- o-HfO<sub>2</sub> in No. 29, interstitial C atom: r2SCAN Q<sub>Bader</sub>(C), q = +4 2.31 e, Q<sub>Bader</sub>(C), q = +2 1.12 e, Q<sub>Bader</sub>(C), q = +1 0.57 e, Q<sub>Bader</sub>(C), q = 0 0.05 e, Q<sub>Bader</sub>(C), q = -1 -0.48 e, Q<sub>Bader</sub>(C), q = -2 -0.97 e
- otherwise H-passivated Ge(001)-2×1 surface, reaction SiH2* → Si* + H2(g) (elimination from an adsorbed fragment; the group's H leaves with one of its own H atoms) bridging neighbouring atoms of two dimers in one row (Ge and Ge), in-plane supercell area 2.56 nm²: r2SCAN+rVV10 (remark: not checked against measurements) ΔE to the non-interacting products (reaction energy) 1.26 eV, reaction energy, final state = products on the surface before desorption 1.25 eV, E<sub>des</sub> (product) 0.01 eV
- pre-reaction complex of the gas-phase reaction CH<sub>3</sub>C(O)OH + Si(OCH<sub>3</sub>)(OSiH<sub>3</sub>)<sub>3</sub> → Si(OH)(OSiH<sub>3</sub>)<sub>3</sub> + CH<sub>3</sub>OC(CH<sub>3</sub>)O, singlet; second reactant: a molecular model of a methoxy group; surface modeled: silica: ωB97M-V//ωB97X-D3(BJ) (remark: not checked against measurements) enthalpy at 298 K with respect to the infinitely separated reactants -46.3 kJ mol⁻¹
- amorphous indium gallium zinc oxide with an atomic ratio of In:Ga:Zn = 1:3:6, Zn atom (neighbours O at 1.92, 1.93, 1.99 and 2.08 Å; nearest metal Zn at 2.84 Å; 4.91 Å from the defect) at an O vacancy holding one H (charge 0; as H on metal; the missing O was bonded to 1 Ga and 3 Zn; nearest metals Ga at 1.8 Å, Zn at 1.9 Å, Zn at 2.4 Å, Zn at 2.7 Å and Ga at 2.9 Å): HSE06 on r2SCAN geometries (remark: not checked against measurements; a learned potential made the glass; it may ionize in a larger cell; the isotropic part lacks core polarization; this form is never the stable one in HSE06) ⁶⁷Zn isotropic hyperfine parameter A<sub>iso</sub> 22.6 MHz, zinc-67 principal hyperfine parameter A of smallest magnitude 21.5 MHz, principal ⁶⁷Zn hyperfine coupling constant of intermediate magnitude 21.9 MHz, largest-magnitude principal value of the ⁶⁷Zn hyperfine tensor 24.2 MHz
- the second intermediate in the aqueous cleavage of the Si-Ge bond of SiH2(GeH3)-GeH3 (a cluster model of SiGe) by HF2⁻ with NH4⁺, 3 further explicit waters, etchant at 1 mol/L, its parts already together, associative path; at this point: with the bond broken and a new group on the center: B3LYP-D4/C-PCM internuclear distance of the scissile Si–Ge bond to the leaving group 3.498 angstrom, length of the new Si-F bond 1.684 angstrom, angle between the newly formed bond and the leaving-group bond 160 degrees
- aqueous [Ge(OH)6]²⁻, octahedral, singlet: ωB97M-V/SMD//B3LYP-D4 with 12 explicit outer waters average net IAO charge on all outer waters combined -0.79 e
- gallium zinc oxide (amorphous, 5 Ga per 1 Zn), Ga atom (bonded to 4 O; 3.55 Å from the defect) at an O vacancy holding one H (charge +1; as H on metal; the missing O was bonded to 3 Ga; nearest metals Ga at 2.0 Å, Ga at 2.4 Å, Ga at 2.5 Å, Ga at 3.1 Å and Zn at 3.5 Å): r2SCAN (remark: such values missed their lab check; a learned potential made the glass) C_Q (e²qQ/h) of ⁷¹Ga 6.4 MHz, quadrupolar asymmetry 0.33
- amorphous indium gallium zinc oxide with an atomic ratio of In:Ga:Zn = 3:1:1, In atom (neighbours O at 2.12, 2.18, 2.19, 2.23, 2.25 and 2.30 Å; nearest metal Zn at 3.10 Å; 4.81 Å from the defect) at an O vacancy (charge +1; the missing O was bonded to 1 In and 3 Zn; nearest metals In at 2.1 Å, Zn at 2.2 Å, Zn at 2.5 Å, Zn at 2.7 Å and Zn at 3.3 Å): HSE06 on r2SCAN geometries (remark: not checked against measurements; a learned potential made the glass; it may ionize in a larger cell; this method's Ga and In couplings were 30 to 70% too small in two measured radicals; the isotropic part lacks core polarization; this form is never the stable one in HSE06) ¹¹⁵In Fermi contact hyperfine coupling 174 MHz, ¹¹⁵In hyperfine coupling tensor principal component (smallest in magnitude) 173 MHz, principal value of A(¹¹⁵In) with the second-largest magnitude 173 MHz, ¹¹⁵In HFCC (largest-magnitude principal component) 178 MHz
- bare TiN(100) surface, bis(ethylbenzene)molybdenum adsorbed on a full inhibitor layer of aniline (bound by aniline → C6H6N* + ½ H2; 4.5 per nm²), less one molecule per cell,, in-plane cell area 1.78 nm²: r2SCAN+rVV10 (remark: not checked against measurements; a structure isn't fully relaxed) adsorption energy of the intact molecule, negative when bound -0.82 eV
- Si-Si scission by HF<sub>2</sub>⁻(aq) (Si model cluster: SiH(SiH<sub>3</sub>)(OH)-SiH<sub>3</sub>), with 3 extra explicit water molecules and 1 M etchant, via an associative route other than the lowest route identified: PBE0-D3(BJ)/SMD//B3LYP-D4 (remark: this method missed its lab check) activation free energy at 25 °C (largest rise from the reactants or any earlier minimum) 78.1 kJ mol⁻¹
- YAl<sub>3</sub>N<sub>4</sub> in No. 8, interstitial W atom, alloy with an ordered atomic arrangement: HSE06 (remark: the guest may have taken a host atom's site; this charge state isn't settled) nearest-neighbour W–N distance, charge state +6 1.83 angstrom, nearest-neighbour W–N distance, charge state +5 1.86 angstrom
- gas-phase dissociative electron attachment e⁻ + In(EtCp)Me2 → In(EtCp)Me⁻ (rearranged) + CH3: B2GP-PLYP-D3(BJ)//ωB97X-D3(BJ) (remark: not checked against measurements) thermochemical onset at 0 K 0.65 eV